Calculated properties

ZrAu2 (1 1 0) surface (I4/mmm, No. 139), 7.5 Å thin film by LDA (remark: doubtful: it includes the strain energy of another functional's geometry) -> surface energy 1.71 J/m²
Y5Sn3 (1 0 1) surface (I4/mcm, No. 140), 10.8 Å thin film by HSE06 (remark: doubtful: it includes the strain energy of another functional's geometry) -> surface energy 0.97 J/m²
high-temperature barium germanate (1 0 0) surface, 9.1 Å thin film by PBEsol -> surface energy 0.61 J/m²
TiWP2 (10-10) surface (P-3m1, No. 164), 11.0 Å thin film by r²SCAN -> surface energy 1.62 J/m²
Ti2Rh (Cmcm), (001) surface, 8.7 Å film by PBEsol -> surface energy 2.14 J/m²
Ta4RhCo (1 0 1) surface (P4/mcc, No. 124), 5.8 Å thin film by HSE06 (remark: doubtful: it includes the strain energy of another functional's geometry) -> surface energy 2.86 J/m²
TiNi2Al5 (I4/mmm), (100) surface, 3.9 Å film by r²SCAN -> surface energy 1.95 J/m²
Au5Zn4Ge (1 0 1) surface (P4/mmm, No. 123), 9.4 Å thin film by PBEsol -> surface energy 1.14 J/m²
Y2PdAg (1 1 0) surface (P4/mmm, No. 123), 9.9 Å thin film by PET-MAD-S 1.6 (machine-learned potential) -> surface energy 1.05 J/m²
Sr2Au2Sb (1 0 0) surface (Immm, No. 71), 11.4 Å thin film by PET-OMat-S (machine-learned potential) -> surface energy 0.55 J/m²
ZrGe2O6 (11-20) surface (P-31m, No. 162), 9.8 Å thin film by SevenNet-0 (machine-learned potential) -> surface energy 1.05 J/m²
MgCd2ZnO4 (0 1 0) surface (C2/m, No. 12), 4.7 Å thin film by MACE-MPA-0 (machine-learned potential) -> surface energy 1.33 J/m²
BaPd2Ge (11-20) surface (P63/mmc, No. 194), 4.4 Å thin film by HSE06 (remark: doubtful: it includes the strain energy of another functional's geometry) -> surface energy 0.72 J/m²
Cu2Al (0 0 1) surface (I41/amd, No. 141), 5.6 Å thin film by EAM (force field) -> surface energy 1.36 J/m²
In3GaAl2N6 (1 0 0) surface (C2, No. 5), 9.9 Å thin film by HSE06 -> surface energy 1.83 J/m²
ZrPd2Ag (1 1 0) surface (P4/mmm, No. 123), 9.7 Å thin film by r²SCAN -> surface energy 1.34 J/m²
Cs2MgCl4 (0 0 1) surface (I4/mmm, No. 139), 8.4 Å thin film by MS-PBEl -> surface energy 0.05 J/m²
SrSc4Zn5 (1 1 0) surface (P4/mmm, No. 123), 4.8 Å thin film by SevenNet-0 (machine-learned potential) -> surface energy 0.88 J/m²
Pd4In3Al (P4/mmm), (110) surface, 6.6 Å film by HSE06 (remark: doubtful: it includes the strain energy of another functional's geometry) -> surface energy 1.02 J/m²
ScPt2Zn (1 0 0) surface (I-4m2, No. 119), 5.7 Å thin film by SCAN+rVV10 (remark: doubtful: it includes the strain energy of another functional's geometry) -> surface energy 2.14 J/m²
CdZnSSe (1 0 0) surface (Pmn21, No. 31), 4.0 Å thin film by PBEsol -> surface energy 0.33 J/m²
Ta4InSe4S4 (0 0 1) surface (F-43m, No. 216), 15.6 Å thin film by r²SCAN -> surface energy 0.28 J/m²
TiNbSi4 (1 0 0) surface (C2/m, No. 12), 6.8 Å thin film by PET-OMAD-S (machine-learned potential) -> surface energy 1.49 J/m²
La6AlSb2 (10-10) surface (P-62m, No. 189), 7.3 Å thin film by PET-OMAD-S (machine-learned potential) -> surface energy 0.70 J/m²
Ba5AgZn4 (P4/mmm), (110) surface, 8.5 Å film by LDA (remark: doubtful: it includes the strain energy of another functional's geometry) -> surface energy 0.74 J/m²
Sc4PdNi3 (10-10) surface (R-3m, No. 166), 6.5 Å thin film by PBEsol -> surface energy 1.66 J/m²
LiLa2NbO6 (P21/c), (010) surface, 8.6 Å film by r²SCAN -> surface energy 1.08 J/m²
Ba2Zn (1 0 1) surface (I4/mcm, No. 140), 8.2 Å thin film by LDA -> surface energy 0.80 J/m²
Cr2Mn (0001) surface (P-3m1, No. 164), 12.2 Å thin film by BLYP (remark: doubtful: it includes the strain energy of another functional's geometry) -> surface energy 2.42 J/m²
AuCoS2 (0 1 0) surface (P2/c, No. 13), 6.6 Å thin film by MACE-MPA-0 (machine-learned potential) -> surface energy 0.54 J/m²
CsNa2TaS4 (I-42m), (100) surface, 14.4 Å film by PET-MAD-S 1.6+D3(BJ) (machine-learned potential) -> surface energy 0.34 J/m²
Nb4CrSi3 (1 0 1) surface (I4/mcm, No. 140), 8.8 Å thin film by PBEsol -> surface energy 2.58 J/m²